compound	system	theory	remark	SAM formation energy per molecule vs the unfunctionalized surface and gas-phase precursor (negative if exothermic) [eV]	areal reaction energy ΔE/A (uncoated surface and gas as reference, ΔE < 0 favorable) [eV/nm²]
unmodified HfO2(-111) in the monoclinic phase	ordered monolayer of the phosphonic acid C18H39O3P (R-PO(OH)2 → RPO3H* + H*, R = octadecyl, H* on a surface anion), 4.58 molecules/nm², 2 per cell	rev-vdW-DF2	not checked against measurements; a proton has passed between the heads, so the equation gives their average form	-4.03	-18.5